First-principles data

SiBiS3 [#162] | DFT (LDA) | hole eff. mass (directional harmonic avg.): 0.435 m0 | polycrystalline shear modulus in the Voigt-Reuss-Hill approximation: 15.14 GPa | modulus of elasticity (Hill average): 39.43 GPa | elastic constant C11: 88.51 GPa | elastic constant C12: 40.57 GPa
YSAt [#11] | HLE16 (remark: doubtful) | hole eff. mass (directional harmonic avg.): 0.829 m0